DFT results

Ni3Sn2Sb in Cmcm by DFT-r2SCAN → shear modulus 60 GPa, Young's modulus 155 GPa
GdSb8(BF4)7F36 in Pm, (120) surface by r2SCAN+rVV10 → surface energy 0.15 J/m²
Hf7Nb2C8As2 in P-3m1 by r2SCAN+rVV10 → volume 13.3 Å³ per atom
LiMgBN₂ in I4̄m2 by r2SCAN+rVV10 → bulk modulus 88 GPa
Cd15PbGe8Si8P32 in P2, (101) surface by DFT-r2SCAN → surface energy 0.70 J/m²
NaLa₂₃V₇O₄₄(PO₄) in Pm by DFT-HSE06 (remark: the magnetic order is undecided) → largest atomic moment 1.44 μB, magnetisation 0.13 T, lead of parallel spins over the best other order 0.0 meV per magnetic atom
Cd₃V₂O₈ in P4₃32 by r2SCAN+U → mean surface energy of the equilibrium shape 0.75 J/m², share of the equilibrium shape on its main form of face 100 %, flatness of the equilibrium shape 1, elongation of the equilibrium shape 1, sphericity of the equilibrium shape 0.93, formation energy of a 5 nm particle -1.879 eV per atom
LaNi₄Rh in Cmmm, (041) slab by DFT-r2SCAN → surface energy 1.85 J/m²